DFT results

| crystal | space group | system | method | remark | result |
|---|---|---|---|---|---|
| zinc-blende InP | - | vacancy-S pair (V_In–S_P), charge 0, spin 1, about Cs symmetry, nucleus: P with 3 In at 2.52 to 2.53 Å, 3.99 Å from the atom with the most spin | DD-PBE0 on HSE06 geometries | the ground state is unsure; the isotropic part lacks core polarization | isotropic component of the phosphorus-31 hyperfine tensor 118 MHz; b(³¹P) (A∥ = a + 2b) 11.7 MHz |
| ordered Hf0.5Zr0.5O2 | Pc | O-W pair (O_i–W_Hf), polar orthorhombic phase, Hf and Zr in alternate (001) planes, charge -2, spin 1, about C1 symmetry, nucleus: Hf with 7 O at 2.04 to 2.25 Å, 3.59 Å from the atom with the most spin | PBEsol on HSE06 geometries | - | atomic spin population (Voronoi partitioning) 0.005 electrons |
| bare, unpassivated (100) TiN | - | C atom (bonded to 3 H and C; one of 4 alike) of intact adsorbed Si(OEt)4, adsorbed at an areal density of 0.86/nm² | PBEsol ΔSCF on r2SCAN+rVV10 geometries | its lab check passed, but had no case like this; the hole is probably overscreened in this small cell | binding energy of the C 1s photoemission line (zero at the Fermi level, calibrated using one measured line) 286.03 eV |
| amorphous In-Ga-Zn oxide (In:Ga:Zn = 4:1:1) | - | In atom (bonded to 5 O at 2.00 to 2.29 Å), defect-free, quenched sample 6 | r²SCAN | such values missed their lab check, which had only other elements; a learned potential made the glass | ¹¹⁵In nuclear quadrupole coupling constant (C_Q) -355 MHz; quadrupolar asymmetry parameter ηQ 0.48 |
| an O vacancy holding one H in amorphous In-Mg oxide (In:Mg = 5:1) | - | charge +1, with H bonded to In at 1.79 Å, Mg at 2.03 Å, and 2.41 Å from the nearest O | r²SCAN | a learned potential made the glass; this method's wavenumbers just missed their lab check | highest harmonic wavenumber of H 1635 1/cm; QB(H) -0.50 e |
| layer of C atoms on the Al-terminated (110) facet of D0₂₃-type ZrAl3 | - | surface cell area 1.47 nm² | rev-vdW-DF2 | not checked against measurements | mean reaction energy per adsorbate for forming the adlayer from CH4(g) and H2(g), at 0.7 nm⁻² 1.89 eV |
| AlH3(N(CH3)3) adsorbed on Al/Co-terminated CoAl(110) precovered with 14.3 Al per nm² | - | surface cell area 0.91 nm² | optB88-vdW//rev-vdW-DF2 | the same calculation in rev-vdW-DF2 missed its lab check on clean surfaces; it may split as it lands | change in adsorption energy relative to the clean surface (positive = weaker binding) 1.56 eV |
| reduced-density amorphous SiO2 | - | reaction Si-O + NH3 → Si-NH2 + H-O of one molecule with one Si-O bond, for one representative 1.61 Å Si–O bond, attacked Si coordinated by 4 O, leaving O by 2 Si, Si–O–Si angle 146° | PBE0-D3(BJ) on r2SCAN+rVV10 geometries | the glass is a bond-switching model | calculated gamma-point energy gap of the simulation cell before exposure to the molecule 8.24 eV; calculated HOMO–LUMO gap of the transition-state cell at Γ 7.07 eV; calculated product-state energy gap of the cell at the Gamma point 6.77 eV |
| monoclinic HfO2 | - | Nb-In pair (Nb_Hf–In_Hf), charge -1, spin 1/2, about C1 symmetry, nucleus: Hf with 7 O at 2.03 to 2.25 Å, 3.42 Å from the atom with the most spin | HSE06 | hardly checked against measurements for such a metal; the isotropic part lacks core polarization | Hf-177 isotropic HFCC 23.5 MHz; axial part (A∥ − A_iso)/2 of the ¹⁷⁷Hf hyperfine tensor 0.67 MHz |
| H2O2 on hydroxylated wurtzite-phase ZnO(0001) carrying 5.6 μ-OH groups per nm² | - | non-dissociative adsorption, θ = 0.92 nm⁻² | RPBE-D3//r2SCAN+rVV10 | not checked against measurements; the slab has an unscreened polarization field; at best metastable, as a reacted form is lower in r2SCAN+rVV10; a bond of the surface opens | energy of adsorption, negative when adsorption is favorable -1.44 eV |
| cubic ordered Ga0.875Al0.125As | F-43m | Na substitutional on Al, ordered alloy | DD-RSH-CAM | a further charge may be stable | highest stable charge state 0.00 e; lower end of the stable charge-state range -2 e |
| Ru(C2H4)Cl(CO)3* → RuCl(CO)3* + C2H4* on Al/Ru-terminated RuAl(110) | - | - | harmonic transition-state theory on optB88-vdW//rev-vdW-DF2 | the same calculation in rev-vdW-DF2 missed its lab check on barriers; no saddle was found on the path | log10 of the reverse rate coefficient in s⁻¹ per surface site at 300 °C, for unit coverages of the reacting species 5.2 |